Zn on Hf's site near the interface of amorphous HfO2 on amorphous InGa3Zn2O8, 2.5 Å into the amorphous HfO2 from interface 2, at a site bonded to 6 O, Fermi level at the VBM of amorphous InGa3Zn2O8, against hcp Zn and hcp Hf by HISS (remark: one site in one model; includes a wider rearrangement of the stack; a hybrid's energy for a metal is a doubtful reference; not checked against measurements) -> defect formation energy in charge state +3 3.51 eV, defect formation energy in charge state +2 4.87 eV, defect formation energy in charge state +1 7.05 eV
SiH3(NMe2) adsorbed on fluorinated wurtzite ZnO(0001), with 5.6 bridging F per nm², coverage 0.92 per nm², intact by r2SCAN+rVV10 (remark: the slab has an unscreened polarization field; a bond of the surface opens) -> shortest adsorbate–surface N–Zn distance 2.09 Å, shortest adsorbate–surface H–Zn distance 1.74 Å, shortest adsorbate–surface Si–F distance 1.69 Å, largest change in Si-H bond length on adsorption 0.135 Å, largest change in Si-N bond length on adsorption 0.118 Å, largest change in C-N bond length on adsorption 0.033 Å
a-Ga-Zn-O (cation ratio Ga:Zn = 5:1), O atom (bonded to 3 Ga; 2.36 Å from the defect) at interstitial H (charge -1; as a hydroxyl; nearest metals Ga at 2.4 Å, Ga at 2.6 Å, Ga at 2.7 Å, Zn at 3.0 Å and Ga at 3.2 Å) by r²SCAN (remark: such values missed their lab check; a learned potential made the glass; metals trap two of the electrons) -> C_Q(¹⁷O) 5.88 MHz, η (EFG) 0.33
monoclinic HfO2 (P21/c), Al on Hf's site next to Al on Hf's site, charge -1, spin 1/2, about C1 symmetry, nucleus: Al with 6 O at 1.87 to 2.03 Å, part of the defect, 1.92 Å from the atom with the most spin by PBEsol on HSE06 geometries (remark: this charge is never the stable one) -> e²qQ/h of ²⁷Al 3.49 MHz, site spin magnetisation (Voronoi-cell integration) -0.006 electrons
C54 TiSi2 with Ru substituted on Si sites at the (101) twin boundary, one solute per 0.80 nm² of boundary, lattice parameters ordered a < b < c by RPBE (remark: not checked against measurements) -> effect of solute on work of separation, per solute atom, Rice-Wang (positive = cohesion-enhancing, negative = embrittling), ground-state solute site on either fracture surface -0.60 eV
orthorhombic-phase Hf0.5Zr0.5O2 layer contacted on both sides by W(001), with oxygen added at 6.0 atoms nm⁻², O atom (bonded to 2 W at 1.99 to 2.11 Å and 1 Hf at 2.04 Å; 2.9 Å from the defect's centre; 1.3 Å outside the electrode's outer plane that the polarization points away from) at N on O's site (1.3 Å outside the electrode's outer plane that the polarization points away from) in a stack by r2SCAN ΔSCF (remark: atoms' shifts narrowly missed their lab check; one small model of the interface; the stack has a lower, rebuilt form; the oxide's binding energies are probably too high) -> O 1s XPS peak position in binding energy (E_F = 0, calibrated to one measured peak) 530.08 eV
gallium nitride (GaN), defect pair of a phosphorus dopant on a nitrogen site and the gallium self-interstitial (P_{N}–Ga_{i}), overall spin moment 0 μB when the defect charge is +3, 1 μB when it is +2, metastable arrangement when it is +3 by r²SCAN (remark: one charge is never the lowest (negative U); such values missed their lab check) -> photoluminescence linewidth at 0 K for recombination of a conduction-band electron with the defect in charge state +3 0.32 eV, emission linewidth at 0 K for hole capture by the +2 charge state 0.35 eV
clean Mo(110), surface Mo atom (bonded to H and 10 Mo, and to Al of the adsorbate; level with the adsorbate-free surface's top heavy atom) beside the adsorbed product of the step AlHMe2 → AlMe2* + H*, areal coverage of 0.89 per square nanometer by RPBE ΔSCF on r2SCAN+rVV10 geometries (remark: its lab check passed, but had no case like this; the product may have lower forms) -> Mo 3d5/2 core-level binding energy (CLBE, Fermi-level reference, aligned to one measured peak) 227.60 eV, Mo 3d5/2 BE shift from the substrate signal -0.29 eV
hydrogen interstitial defect in amorphous In-Sn-Zn oxide of metal composition In:Sn:Zn = 1:1:1, -1 charge, hydroxyl H on an O linked to Zn at 1.95, 2.16 Å and In at 2.28 Å, next O at 1.91 Å from H by r²SCAN (remark: a learned potential made the glass; this method's wavenumbers just missed their lab check) -> harmonic ν(O-H) 3573 cm-1, d_O-H 0.974 Å, QTAIM charge of H 0.60 e
a-Ga-Zn-O (cation ratio Ga:Zn = 1:2), Zn atom (bonded to 4 O; 3.91 Å from the defect) at an O vacancy holding one H (charge -1; as H on metal; the missing O was bonded to 1 Ga and 2 Zn; nearest metals Zn at 1.4 Å, Ga at 1.6 Å, Zn at 2.3 Å, Zn at 3.2 Å and Zn at 3.3 Å) by LAK on r2SCAN geometries (remark: such values missed their lab check; a learned potential made the glass; metals trap two of the electrons, and in HSE06 such forms are almost never as stable as charge +1) -> C_Q(⁶⁷Zn) -23.6 MHz
HfO2 (polar orthorhombic Pca2₁) doped with Ca on 6.25% of the cation sublattice and charge-balanced by vacancies on 3.12% of O sites, Hf30Ca2O62 SQS (one configuration), (001) film strained biaxially by +2%, collective polarization reversal, o-t-o path by r2SCAN+rVV10 -> average displacement of the anions with respect to the cations 0.454 Å, average dynamical charge per anion along the switching path -1.86 e
polar orthorhombic (Pca21) HfO2 with Y on 12.5% of the cation sites and compensating vacancies on 3.12% of the O sites, clamped to the polar phase's (001) plane at +2% biaxial strain, in its own lowest orientation, one quasi-random Hf28Y4O62 cell by r2SCAN+rVV10 (remark: not checked against measurements) -> energy referenced to the polar Pca21 film -17.0 meV per formula unit
aluminum nitride (AlN), defect pair of a scandium dopant on an aluminum site and a missing nitrogen atom (ScAl–VN), charge -1, spin 1, about Cs symmetry, nucleus: Al with 4 N at 1.89 to 1.90 Å, 4.84 Å from the atom with the most spin by HSE (remark: the isotropic part lacks core polarization) -> ²⁷Al isotropic hyperfine coupling constant 7.96 MHz, ²⁷Al anisotropic hyperfine constant b (A∥ = a + 2b) 0.71 MHz
scission of surface-bound Ru(CO)3 into surface-bound Ru(CO)2 and CO on the Al/Ru termination of RuAl(110) by harmonic transition-state theory on optB88-vdW//rev-vdW-DF2 (remark: the same calculation in rev-vdW-DF2 missed its lab check on barriers) -> log10 of the rate constant of the forward reaction in s⁻¹ at 200 °C 12.2, log10 of the rate constant of the forward reaction in s⁻¹ at 300 °C 12.3, log10 of the rate constant of the forward reaction in s⁻¹ at 400 °C 12.4, log10(k_rev/s⁻¹) at 300 °C, per site at unit coverages 9.3
amorphous In-Ga-Zn-O (In:Ga:Zn = 10:1:1), O atom (bonded to 3 In; 3.63 Å from the defect) at interstitial H (charge -1; as a hydroxyl; nearest metals In at 2.4 Å, In at 2.5 Å, In at 2.7 Å, In at 2.9 Å and Ga at 3.2 Å) by HSE06 on r2SCAN geometries (remark: such values missed their lab check; a learned potential made the glass; it may ionize in a larger cell; metals trap two of the electrons, and in HSE06 such forms are almost never as stable as charge +1; includes a lasting rearrangement of the glass) -> C_Q(¹⁷O) 3.42 MHz
amorphous Ga2O3 (a-Ga2O3), O atom (neighbours Ga at 1.82 Å (which has 4 O), Ga at 1.83 Å (4 O), Ga at 2.18 Å (5 O); 2.43 Å from the defect) at an O vacancy (charge +2; the missing O was bonded to 3 Ga; nearest metals Ga at 1.9 Å, Ga at 2.1 Å, Ga at 2.4 Å, Ga at 3.5 Å and Ga at 3.5 Å), broadening = 1 eV, energy calibrated to expt. ZnO peak by r2SCAN with a full core hole (remark: not checked against measurements; a learned potential made the glass) -> X-ray absorption cross-section σ at O K-edge peak 1 of 3 1.17 Mb, maximum cross-section σ_max of O K-edge absorption peak 2 of 3 0.81 Mb, O K-edge NEXAFS cross section at the 3rd of 3 maxima 0.53 Mb
platinum dialuminide (PtAl2) (Fm-3m), free-standing [110] nanowire (d = 1.46 nm), 41 atoms/cell, cell formula Al27Pt14, 300 K, I ∥ wire axis by PBEsol + non-self-consistent spin-orbit coupling on rescaled r2SCAN geometries (remark: not checked against measurements) -> G_ball (ΔE_F = -0.2 eV) 9.00 G₀, G_ball (ΔE_F = -0.1 eV) 9.57 G₀, G_ball (ΔE_F = +0.1 eV) 9.39 G₀, G_ball (ΔE_F = +0.2 eV) 10.5 G₀
V_O complex with 2 N replacing 2 neighboring O, near the a-ZrO2/a-Al2O3 interface, 0.1 Å from interface 1 on the amorphous Al2O3 side by HSE (remark: one site in one model; involves a charge at which two N have bonded as N2 or its anion; this method missed its lab check) -> Fermi-contact term A_iso for N-14, atom of highest spin density, q = +5 14.6 MHz
β-ZrF4(100) with one added ZrF4 unit, reaction Zr* + 4 F* + PEt3(g) → ZrF4(PEt3)(g) at the added Zr atom (originally bonded to 6 F), 1.54 nm² cell by rev-vdW-DF2//r2SCAN+rVV10 (remark: not checked against measurements) -> overall reaction energy per atom removed 0.49 eV
a 2-atom Pd cluster on Ag(111), lowest form found, unreacted with the surface by RPBE (remark: the same calculation in r2SCAN+rVV10 missed its lab check) -> per-atom dissociation energy of the supported cluster into isolated adatoms 0.16 eV, energy cost of splitting off one atom as an isolated adatom 0.32 eV, E_b/n relative to isolated gas-phase atoms (positive = bound) 2.23 eV
CH3CH2I* dissociation to C2H5* + I* on PF3/Rh(111) with 3.0 PF3 species/nm², slab cell with a surface area of 1.01 nm² by harmonic transition-state theory on optB88-vdW//rev-vdW-DF2 (remark: the same calculation in rev-vdW-DF2 missed its lab check on clean surfaces' barriers) -> log10 of the rate constant of the forward reaction in s⁻¹ at 200 °C 6.6, log10 of the rate constant of the forward reaction in s⁻¹ at 300 °C 7.7, log10 of the rate constant of the forward reaction in s⁻¹ at 400 °C 8.4, log10(k_rev/s⁻¹) at 300 °C, per site at unit coverages -3.1
the reactant complex of the gas-phase insertion SiH(N(CH3)2)3 + SiF2 → CH3N(CH3)Si(N(CH3)2)(SiHF2)N(CH3)CH3, singlet by ωB97M-V//ωB97X-D3(BJ) (remark: not checked against measurements) -> enthalpy relative to the separated reactants at 298 K -64.6 kJ mol⁻¹
tantalum disilicide (TaSi2) (P6222), C40-type, [10-10] tensile loading, transverse and shear stresses relaxed by r²SCAN -> bond distance r_Ta–Si (bond with the largest elongation, ε_tensile = 12.5%) 3.265 Å, bond distance r_Ta–Si (bond with the largest elongation, ε_tensile = 15%) 3.376 Å, bond distance r_Ta–Si (bond with the largest elongation, ε_tensile = 17.5%) 3.499 Å
the reaction CH3CH2I* → CH3CHI* + H* on Ru(0001) precovered with 9.8 CO per nm², 1.02 nm² cell by harmonic transition-state theory on rev-vdW-DF2 (remark: this method missed its lab check on clean surfaces' barriers; further bonds break past the saddle) -> log10 of the rate constant of the forward reaction in s⁻¹ at 200 °C 1.0, log10 of the rate constant of the forward reaction in s⁻¹ at 300 °C 2.9, log10 of the rate constant of the forward reaction in s⁻¹ at 400 °C 4.3